Compound & Symmetry & Case & Method & Valence band maximum below the vacuum level [eV] \\
\hline
ordered Ge0.5Si0.5CrSe3 & R3, No. 146 & freestanding sheet, 2 ML & DFT-LDA & 5.71 \\
InGaAsBi & R3m, No. 160 & (11-20)-oriented surface, thickness t = 6.6 Å & DFT (PBE) & 4.36 \\